Within RPBE at r2SCAN's lattice, F_Te in zinc blende cadmium telluride in F-43m, No. 216 (q = +1, C2v) is found to have a mean distance from F to 2 Cd neighbours (for the defect's F, 64-site cell, one k-point) of 2.274 Å.